Computed values

We ran DFT (PBE) on rhombohedral I2La2Os (space group R-3m, No. 166) and found that its net magnetic moment μ is 0.00 Bohr magnetons per atom.

When BaCu2Se2 (space group I4/mmm) is calculated with DFT (PBE), the net magnetic moment μ is 0.00 Bohr magnetons per atom.

When V2MoO8 (space group C2/m) is calculated with r2SCAN meta-GGA, the net magnetic moment μ is 0.00 Bohr magnetons per atom.

When tetragonal H2Na2Pt (space group I4/mmm, No. 139) is calculated with r2SCAN meta-GGA, the net magnetic moment μ is 0.00 Bohr magnetons per atom.

When triclinic AuCrF6 (space group P-1, No. 2) is calculated with r²SCAN+U, the net magnetic moment μ is 0.00 Bohr magnetons per atom.

When delafossite AgScO2 (space group R-3m) is calculated with r2SCAN meta-GGA, the net magnetic moment μ is 0.00 Bohr magnetons per atom.

We ran r2SCAN meta-GGA on orthorhombic BeN2Si (space group Cmmm, No. 65) and found that its net magnetic moment μ is 0.00 Bohr magnetons per atom.

We ran r2SCAN meta-GGA on ScZr2ReCu2 (space group P-3m1) and found that its net magnetic moment μ is 0.00 Bohr magnetons per atom.

When tetragonal Ag3InTe4Tl2 (space group P42/mcm, No. 132) is calculated with r²SCAN+rVV10, the net magnetic moment μ is 0.00 Bohr magnetons per atom.

When rhombohedral Br6SrTh (space group R-3, No. 148) is calculated with r²SCAN+rVV10, the net magnetic moment μ is 0.00 Bohr magnetons per atom.

We ran r2SCAN meta-GGA on cubic Ho4OsZn3 (space group Im-3m, No. 229) (remark: 4f moments left out) and found that its net magnetic moment μ is 0.00 Bohr magnetons per atom.

When NdNbB2S (space group P3m1) is calculated with DFT (PBE) (remark: 4f moments left out), the net magnetic moment μ is 0.00 Bohr magnetons per atom.